DFT results

EV93 predicts that C$_5$FeSe$_5$ (C2/c) has an effective mass of electrons of 3.59 m0.
DFT (PBEsol) predicts that CaLaPd$_2$As$_2$ (P$\bar{3}$m1) has a crystal density of 7.055 g cm⁻³, a ⟨d$_{NN}$⟩ of 2.699 Å, an a of 4.279 Å, a lattice parameter c of 8.042 Å and a mean bond length between the Ca site and its 12 nearest neighbours of 3.168 Å.
DFT (r2SCAN) predicts that RuNi$_8$ (I4/mmm) has a calculated VBM–CBM gap of 0.0 eV.
rSCAN predicts that C$_{14}$H$_{16}$N$_2$O$_6$ (P$\bar{1}$) (P = 4 GPa) has a calculated minimum vertical band gap of 1.902 eV.
HISS predicts that C$_{10}$H$_{10}$Br$_4$N$_2$Pt (C2/m) (keeping the C$_{10}$H$_{10}$Cl$_4$N$_2$Pt lattice) has a calculated VBM–CBM gap of 2.3 eV.
DFT (r2SCAN) gives PbZn$_5$Se$_4$Te$_2$ (P3m1) a crystal density of 5.660 g cm⁻³, a ⟨d$_{NN}$⟩ of 2.537 Å, an a of 4.160 Å, a lattice parameter c of 21.64 Å and a mean bond length between the Zn site and its 4 nearest neighbours of 2.536 Å.
SOGGA11 gives InAl3PSb3 (Pmm2) an E$_f$ of -0.2 eV per atom.
DFT (PBEsol) predicts that ScPt3Ge (P4mm) (remark: without LO-TO splitting) has a highest Γ-point phonon frequency of 302 cm⁻¹.
r2SCAN+SOC predicts that TaGe2 (Pnma) (+1.5% uniaxial strain along [100]) has an electronic density of states near the Fermi level (within about 0.4 eV) of 0.422 states/eV per atom.
rev-vdW-DF2 predicts that In$_2$ZrBr$_6$ (R$\bar{3}$) has a volume per atom of 32 A^3/atom.
DFT (PBEsol) gives AgTlMnTe$_2$ (F222) a volume per atom of 27 A^3/atom.
DFT (r2SCAN) gives Cu$_2$ZnGaTe$_4$ (I$\bar{4}$) (uniaxial strain ε = -0.5% along [100]) a volume per atom of 27 A^3/atom.
mTASK gives PbAg$_2$GeO$_4$ (I222) (P = 16 GPa) a calculated minimum vertical band gap of 1.996 eV.
DFT (PBEsol) gives Cd$_3$CaO$_4$ (Cmmm) a Θ$_D$ (elastic) of 392.5 K.
DFT (r2SCAN) predicts that Al$_4$B$_2$As$_5$Sb (P3m1) (keeping the Ga$_4$B$_2$As$_5$Sb lattice) has a ⟨d$_{NN}$⟩ of 2.296 Å and a mean bond length between the Al site and its 4 nearest neighbours of 2.446 Å.
DFT (PBEsol) gives Mn$_2$Pd$_3$Ni (C2/m) (uniaxially strained by -2.4% along [010], zero transverse strain) a total magnetic moment per atom of 1.5 μB per atom.